| crystal | case | functional | remark | quadrupole coupling C_Q of ⁷¹Ga [MHz] | field-gradient asymmetry η |
|---|---|---|---|---|---|
| a-InGaZnO4 model prepared by cooling at 270 K/ps | Ga atom (bonded to 4 O; 3.28 Å from the defect) at interstitial H (charge -1; as a hydroxyl; nearest metals Ga at 2.5 Å, Zn at 2.6 Å, Ga at 2.6 Å, In at 2.8 Å and Ga at 3.0 Å) | r²SCAN | such values missed their lab check; a learned potential made the glass; metals trap two of the electrons, and in HSE06 such forms are almost never as stable as charge +1; includes a lasting rearrangement of the glass | 15.8 | 0.81 |